| Crystal | Space group | Case | Theory | Remark | Result |
|---|---|---|---|---|---|
| lone cobalt adatom on the graphene surface | - | - | PBEsol | the same calculation in r2SCAN+rVV10 missed its lab check on metal adatoms; functionals disagree on its spin | E_ad, free-atom reference (negative for exothermic adsorption) -1.766 eV |
| amorphous InGaZnO4 | - | O atom (bonded to 2 In and 1 Zn; 3.24 Å from the defect) at interstitial H (charge -1; as H on metal; nearest metals Ga at 1.6 Å, Zn at 2.9 Å, Ga at 3.2 Å, In at 3.2 Å and Ga at 3.3 Å) | r2SCAN | such values missed their lab check; a learned potential made the glass; usually not the lowest form at this charge | nuclear quadrupole coupling constant C_Q of ¹⁷O 5.57 MHz; EFG asymmetry parameter η 0.03 |
| 4H-SiC | - | Ni interstitial defect, 4H polytype, charge +1, spin 1/2, about Cs symmetry, nucleus: Si with 4 C at 1.85 to 2.00 Å and 1 Ni at 2.26 Å, 2.26 Å from the atom with the most spin | r²SCAN on HSE06 geometries | the isotropic part lacks core polarization | ²⁹Si a_iso -2.93 MHz; b(²⁹Si) (A∥ = a + 2b) -5.27 MHz |
| vacuum-separated HfO2 (011) slab containing 6 cation planes and constructed from the non-centrosymmetric orthorhombic structure (space group Pca2_1) | - | polar axis [001], positive face: F⁻ added, negative face: O → F, 1 each per 37 Å² | r²SCAN on r²SCAN+rVV10 geometries | not checked against measurements | E_surf (mean of both faces, relative to the crystal and free HF and H2O at 0 K) 1.02 J/m2; energy above the monoclinic bulk (space group P21/c), with HF and H2O referenced to the free molecules at 0 K 456.3 meV per cation; polymorph energy of the bulk from which the slab was cut, measured from the monoclinic (P21/c) bulk 61.7 meV per cation; ΔE per added surface charge pair vs. the bare slab (HF consumed, H2O released, ΔE < 0 is favorable) -4.359 eV; vacuum level of the positively polarized surface relative to the negatively polarized surface 1.97 eV |
| the Cu adatom on fcc Cu(110) | - | ideal cut | RPBE + transition-state theory with r²SCAN vibrations | the same calculation in r2SCAN missed its lab check | log10 D of the defect itself, not weighted by its concentration, in cm²/s at 300 °C along [-110] -4.7; log10 of the surface mass-transport diffusivity δD (cm³/s) at 100 °C along [-110] -17.5; log10 of the surface mass-transport diffusivity δD (cm³/s) at 300 °C along [-110] -14.7; log10 of the surface mass-transport diffusivity δD (cm³/s) at 400 °C along [-110] -14.0 |
| In-Ga-Zn oxide (amorphous, 4:2:3 metal atomic ratio) | - | O atom (bonded to 3 In and 1 Ga; to 2 In and 1 Ga without the defect; 2.43 Å from the defect) at interstitial H (charge -1; as H on metal; nearest metals In at 1.9 Å, Ga at 2.0 Å, Ga at 2.1 Å, Ga at 2.8 Å and Zn at 3.4 Å) | HSE06 on r²SCAN geometries | such values missed their lab check; a learned potential made the glass; usually not the lowest form at this charge | nuclear quadrupole coupling constant C_Q of ¹⁷O -4.78 MHz |
| the aqueous cleavage of the Ga-N bond of GaCl2(H2O)-NH2 (a cluster model of GaN) by HBr | - | 3 further explicit waters, etchant at 1 mol/L, its parts already together, a path on which the metal first binds the new group | LC-ωPBE-D3(BJ)/SMD//B3LYP-D4 | this method missed its lab check; the change with temperature is unreliable; the metal has fewer neighbors than in many solids, so may react far more easily than its film; the metal may hold too few waters; ωB97M-V's barriers on metals are below measured ones | log10 k (Eyring, per bond, k in s⁻¹, 80 °C, 1 M preassociated etchant) 4.4 |
| dissociation of adsorbed SiH3F into adsorbed SiH3 and F on Ir(211) | - | - | optB88-vdW//rev-vdW-DF2 | the same calculation in rev-vdW-DF2 missed its lab check; the path may rise further; it probably has a faster way to split; only an estimate, as no saddle converged; a reactant or product has no intact minimum; further bonds break past the saddle | transition-state energy relative to the adsorbed reactant 0.19 eV; transition-state energy relative to the gas-phase reactant -0.20 eV |
| beta-Si3N4 | - | Bi-for-Si substitution | r²SCAN with HSE06 band edges | a charge may not be stable; such peaks were too low in GaN; this method missed its lab check on levels | peak photon energy emitted if electron capture by the 0 charge state is radiative 2.93 eV |
| a-SiO2 (4.1 OH/nm²) | - | band of the O-H stretch of hydrogen-bonded OH bonded to Si (the higher in wavenumber of 2 such; 2 modes per cell), slab model with a cell area of 1.5 nm² | PBEsol | not checked against measurements; one small patch, and a learned potential made the glass | infrared band strength per cell for out-of-plane polarisation 24 km/mol |
| YZnAl | No. 194 | structure optimized with r2SCAN | PBEsol + Boltzmann transport with a constant mean free path | the same calculation in r2SCAN missed its lab check | apparent Hall density at T = 295 K based on the magnitude of the average R_H 2.83 ×10²² cm⁻³; Hall mobility at 295 K normalized to a 1 nm mean free path 1.52 cm²/Vs |
| tetragonal (P42/nmc) ZrO2 co-doped with 12.5 at.% In and 12.5 at.% Nb (cation basis) | - | 0 GPa, Zr24In4Nb4O64 quasirandom supercell, single configuration | r²SCAN+rVV10 | - | V per cation 33.83 Å³ |
| Al/Ti co-doped ZrO2 (12.5/6.25 cat.%, antipolar o-phase, Pbca) with 3.12% of its O sites vacant for charge balance | - | 0 GPa, Zr26Al4Ti2O62 quasirandom supercell, single configuration | HSE06 on r²SCAN+rVV10 geometries | not checked against measurements | highest occupied level relative to that of the polar Pca2_1 phase, aligned at the anions 0.20 eV; CBM relative to the polar Pca21 phase's CBM, anion-aligned 0.21 eV |
| clean monoclinic ZrO2(-111) surface | - | Cl atom (in Cl3Hf; bonded to Hf, and to Zr of the surface; Cl-Hf 2.52 Å, Cl-surface Zr 2.73 Å) of the adsorbed product of the step HfCl4 → HfCl3* + Cl*, surface coverage 0.75 nm⁻² | r²SCAN ΔSCF on r²SCAN+rVV10 geometries | its lab check passed, but had no case like this; the product may have lower forms | Cl 2p3/2 binding energy (referenced to the vacuum level of the adsorbate-free surface, calibrated to one measured line) 203.75 eV |
| N vacancy near the interface of Si3N4 deposited on the polar faces of GaN | - | 0.8 Å into the GaN from interface 2, the N face, (000-1), of GaN against Si3N4, total charge +1, reaction: the N vacancy + H2 → 2 H on its cations | HISS | one path at one site in one model; the H2 is bound to the site; not checked against measurements | activation barrier in the forward direction 0.06 eV; reverse reaction barrier 1.56 eV; E_FS − E_IS -1.50 eV |
| amorphous Al2O3 surface with an OH density of 7.2 nm⁻² | - | MoCl5 adsorbed on a full inhibitor layer of pivalic acid (bound by tBuCOOH + OH* → C5H9O2* + H2O; 3.6 per nm²), less one molecule per cell,, 1.11 nm² periodic slab model | HSE06-D3(BJ)//r²SCAN+rVV10 | not checked against measurements; one patch of a glass that a learned potential made; the slab has a lower form | molecular E_ads, negative for exothermic adsorption -0.95 eV |